{"compound": "monoclinic ScGaO3", "space_group": "C2/m, no. 12", "method": "DFT (PBE)", "calculated band gap [eV]": 3.50}
{"compound": "monoclinic Mg3Zn5O8", "space_group": "Pm, no. 6", "method": "rigid-ion Morse (force field)", "volume [Å³/atom]": 12.3}
{"compound": "tetragonal Hg5S4Te", "space_group": "I-4m2, no. 119", "method": "PET-MAD-S 1.6 (machine-learned potential)", "shear modulus (Hill average) [GPa]": 13.07, "Young's modulus (Hill average) [GPa]": 36.10, "elastic constant C11 [GPa]": 75.93, "elastic constant C12 [GPa]": 31.27, "elastic constant C13 [GPa]": 45.75, "elastic constant C33 [GPa]": 57.28}
{"compound": "cubic TiNbCl6", "space_group": "Fm-3m, no. 225", "system": "at 4 GPa", "method": "DFT (PBE)", "density of states within about 0.2 eV of the Fermi level [states/eV per atom]": 0.590}